First-principles data

We ran optB88-vdW on Bi substituting for Po in La4PoTe3 [Pm-3m] (1 in 4) and found that its density of electronic states g(E) within roughly 0.4 eV on either side of the Fermi level is 0.771 states/eV per atom. When the (101) surface of Hf5Rh4Zn [P4/mmm] (12.9 Å film) is calculated with hybrid DFT (HSE06), the density of electronic states g(E) within roughly 0.2 eV on either side of the Fermi level is 0.540 states/eV per atom. We ran LDA+U on a sheet of NiCO5 [P1] (1 layer) (remark: doubtful: the run may have ended in a false, metastable or unconverged electronic or spin state) and found that its direction-averaged hole mass m_h (harmonic mean) is 2.130 m_0 and its largest single-site spin moment (m_max) is 1.504 Bohr magnetons. When UPdSn [P63/mmc] is calculated with PBEsol+SOC, the net spin moment is 0.78 μB/atom. When a neutral cobalt self-interstitial in K2AgCoH6 [P-3m1] (supercell of 30 atoms) is calculated with DFT (r2SCAN) (remark: doubtful), the total spin magnetic moment of the cell is 3 Bohr magnetons and the largest single-site spin moment (m_max) is 1.452 Bohr magnetons. When SrRhBi [P21/m] is calculated with WC (remark: doubtful: it includes the strain energy of another functional's geometry), the ΔE_f is -0.50 eV/atom. When Mo3Co [Pm-3n] is calculated with BLYP, the net spin moment is 0.30 μB/atom. We ran DFT (r2SCAN) on Ta3WC3 (11-20) [R3m] (film 6.1 angstroms in thickness) and found that its surface energy is 3.37 J m-2. We ran vdW-DF-cx on the (010) surface of NbSi2C3 [Imm2] (9.7 Å film) (remark: doubtful: it includes the strain energy of another functional's geometry) and found that its surface energy is 2.15 J m-2. When Sc7Ge2Te2 (010) [Imm2] (film 6.9 angstroms in thickness) is calculated with r2SCAN+rVV10, the surface energy is 1.67 J m-2. When the (110) surface of Ra2SrPtO6 [Fm-3m] (6.1 Å film) is calculated with HSE03, the ionization potential is 4.40 eV. We ran optB88-vdW on Cu3Sn [P63/mmc] and found that its density of electronic states g(E) within roughly 0.4 eV on either side of the Fermi level is 0.257 states/eV per atom. We ran AM05 on a titanium substitutional on aluminum in MoAl12 [Im-3] (x_Ti = 8.33%) and found that its density of electronic states g(E) within roughly 0.4 eV on either side of the Fermi level is 0.507 states/eV per atom. We ran OFR2 on a neutral platinum vacancy in SrYPt2Ga2 [C2/m] (24 atoms per supercell, pure elements as reference) (remark: doubtful: it includes the strain energy of another functional's geometry) and found that its formation enthalpy is 2.62 eV. When a neutral Pt-on-Sb antisite (site 2 of 3) in Sr2PtNi3Sb4 [P-4m2] (30-atom cell) is calculated with optB88-vdW, the density of electronic states g(E) within roughly 0.4 eV on either side of the Fermi level is 0.613 states/eV per atom. As measured, undoped PbO2 (β, P42/mnm) has an optical gap of 1.7 eV. We ran hybrid DFT (HSE06) on a beryllium substitutional on lead in α-PbO2 (substituted fraction x = 1/8) (remark: doubtful: a hybrid seldom loses a moment, so this one has probably kept a false state from its start) and found that its calculated max. energy gap near E_F is 0.882 eV, its calculated occupied-unoccupied gap is 0.882 eV, its total spin magnetic moment of the cell is 0.000 Bohr magnetons and its largest single-site spin moment (m_max) is 0.655 Bohr magnetons.